First-principles data

Q: What does DFT-PBEsol give for Ni2 Pd1 Sc4 Zn1 (space group R-3m)?
A: The density of states within about 0.4 eV of the Fermi energy is 0.747 states/eV per atom.

Task: estimate the DFT (LDA) result for Ag1 Cu1 Ni2 Pd2 (space group P-1).
Answer: density of states within about 0.4 eV of the Fermi energy 1.382 states/eV per atom, degree of spin polarisation around EF -42.86 % and highest spin moment of any atom 0.536 Bohr magnetons